Compound & Space group & Method & Product of resistivity and electron mean free path along the least favourable axis [×10⁻¹⁶ Ω m²] \\
\hline
Ba2CuGe4Pt3 & No. 115 & DFT-r2SCAN & 30.1 \\
La6Rh2IrPt & R3 & DFT-r2SCAN & 28.8 \\
Nb3Ir2Se10 & P-1 & r2SCAN+rVV10 & 449 \\
Sc3Pt3Al8 & C2/m & DFT-r2SCAN & 32.2 \\